formula; system; method; remark; result
HF-dosed α-cristobalite SiO₂(101) (0.6 nm⁻² HF on a surface with 4.9 nm⁻² F); recoil ejection of H from the surface, primary knock-on atom H in the topmost position, 1 H–O bond to the slab, directed along the normal toward vacuum, 1.63 nm² cell, 0 K; r²SCAN molecular dynamics; not checked against measurements; "residual outward Ek of escaped H (est., E_recoil = 6.58 eV) 0.22 eV; residual outward Ek of escaped H (est., E_recoil = 8.097 eV) 1.96 eV"
rearranged form of amorphous Al2O3 with OH; recoil ejection of H from the surface, kick along the outward normal to the H atom, which has 1 H-O bond to the surface and is outermost, 1.11 nm² cell at 0 K; r²SCAN molecular dynamics; "not checked against measurements; a learned potential made the glass"; "residual outward Ek of escaped H (est., E_recoil = 6.896 eV) 0.13 eV; residual outward Ek of escaped H (est., E_recoil = 8.007 eV) 1.60 eV"